First-principles data

| Crystal | Space group | Case | Method | Remark | Result |
|---|---|---|---|---|---|
| trigonal Al3NiRu2U3 | P31m, no. 157 | H_i^{×}, calculated in a cell of 27 atoms | DFT-PBEsol | - | DOS within ~0.4 eV of EF 1.708 states/eV per atom; spin polarisation in the vicinity of the Fermi level 48.27 %; cell spin magnetic moment 13.75 Bohr magnetons; highest spin moment of any atom 1.347 Bohr magnetons |
| monoclinic F8Ge2Sn | C2/m, no. 12 | 2D sheet, number of layers: 1 | r2SCAN+rVV10+SOC | - | electron band mass 0.70 mₑ |
| trigonal BiCl6CoRb(11-20) slab | P312, no. 149 | thickness t = 13.4 Å | r2SCAN+rVV10 | doubtful: it includes the strain energy of another functional's geometry | surface formation energy 0.22 J m⁻² |
| rhombohedral dititanium carbide | R-3m, no. 166 | N_C, on 1 of 12 sublattice sites | DFT (LDA) | - | DOS within ~0.4 eV of EF 0.679 states/eV per atom |